Computed values

[PBE0-D3(BJ)/SMD//B3LYP-D4] Si(NHSiH3)2(OH)-OSiH3 + HF2⁻ reaction in water (Si–O cleavage, silicon oxynitride cluster model), 3 further explicit waters, etchant at 1 mol/L, associative path (remark: this method missed its lab check; the change with temperature is unreliable): lg(k/s⁻¹) per bond from Eyring theory at 80 °C and c(etchant) = 1 mol/L = 3.2
[PBE0-D3(BJ)/SMD//B3LYP-D4] oxidation of the Ge–Ge bond in the Ge model cluster GeH2(GeH3)-GeH3 by aqueous Cl2, 3 further explicit waters, etchant at 1 mol/L, one-step oxidation (remark: this method missed its lab check; the change with temperature is unreliable; ωB97M-V's barriers for Ge and SiGe are far above those from measured etch rates): lg(k/s⁻¹) per bond from Eyring theory at 80 °C and c(etchant) = 1 mol/L = 0.7